Simulation summary

| Crystal | Space group | System | Theory | Remark | Result |
|---|---|---|---|---|---|
| Pd-terminated Fe2P-type Pd2Si(11-20) with a flat, clean surface | - | cut with its top layer 0.69 Å above the next (Si) layer, primitive surface cell | r2SCAN meta-GGA | not checked against measurements | interband reflection fraction for electrons 0.24 |
| bulk InF3 | R-3c | etch reaction InF3(s) + 2 HCl(g) → InFCl2(g) + 2 HF(g) | rev-vdW-DF2//r²SCAN+rVV10 | only r2SCAN+rVV10 has a lab check's verdict | energy of the overall reaction per atom removed 1.73 eV |
| NbNiAs | #62 | r2SCAN structure, axes b < a < c | GGA-PBEsol | - | a-axis ρ₀λ figure of merit in the constant-mean-free-path approximation 45.0 ×10⁻¹⁶ Ω m²; (ρ₀λ)_b, constant mean free path 50.5 ×10⁻¹⁶ Ω m²; ρλ along the c axis at constant λ 43.4 ×10⁻¹⁶ Ω m²; ρ×λ figure of merit (constant mean free path, from the isotropic average of the conductivity tensor) 46.1 ×10⁻¹⁶ Ω m² |
| electron-impact dissociative attachment of GaCl(NH$_{3}$) gas forming Ga(NH$_{3}$) and Cl⁻ | - | - | ωB97M-V//ωB97X-D3(BJ) | not checked against measurements | 0 K thermochemical threshold energy 1.23 eV |